Simulation summary

HfZrTiS6 (space group P3m1), N substituting for S (site 1 of 6), 1 in 24
functional: r2SCAN+D3(BJ)
remark: doubtful
substitution energy: 1.83 eV

MnCoNiSe3 (space group P2_1/m), two-dimensional (2D) nanosheet, 1-layer
functional: rVV10
remark: doubtful
calculated band gap: 0.00 eV

TaWMoSe6 (space group Cm), two-dimensional (2D) nanosheet, 2 ML
functional: optB88-vdW
work function: 5.71 eV

MnAu12Cu3 (space group P4/mmm), neutral antisite gold on the copper sublattice (site 2 of 2), 32-atom cell, μi = μi(pure element)
functional: PBEsol
defect formation energy: 0.17 eV

Hf2TaNi (110) (space group P4/mmm), 11.0 Å thin film
functional: HSE06
work function: 4.22 eV

K2TlCl3 (space group Immm)
functional: HSE06
bulk modulus: 18 GPa

ordered InSe0.5S0.5 (space group P6_3mc)
functional: HSE06+D3(BJ)
calculated widest gap near the Fermi level: 1.408 eV
calculated gap between filled and empty levels: 1.408 eV

La2Cu3MnGe4 (space group P-4m2), neutral Mn-on-Ge antisite (site 1 of 3), 30-atom cell
functional: r2SCAN+rVV10
density of states within about 0.4 eV of the Fermi level: 0.325 states/eV per atom
spin polarisation near the Fermi level: 10.81 %
net spin moment of the cell: 16.92 μB
largest spin moment on one atom: 4.107 μB